With r²SCAN, we obtain for MgZn3S4 (P-43m) a ZnS–MgS mixing energy (F-43m endmembers as reference) of 10.71 meV per atom. Calculations on ordered Mg0.75Zn0.25S (P-43m, no. 215) with MACE-MPA-0 (machine-learned potential) yield a ZnS–MgS mixing energy (F-43m endmembers as reference) of 7.640 meV per atom.